First-principles data

According to r2SCAN+rVV10, a surface Hf atom (bonded to 6 O, and to N of the adsorbate; 3.2 Å below the adsorbate-free surface's top heavy atom) beside intact adsorbed HNEt2 on OH-terminated amorphous HfO2 (6.7 OH nm⁻²) (areal coverage of 0.84 per square nanometer) (remark: one small patch, and a learned potential made the glass) has a Hf-O bond length (min) of 2.03 Å, a maximum Hf–O bond length of 2.27 Å and a Hf–N(ads) bond length of 2.47 Å.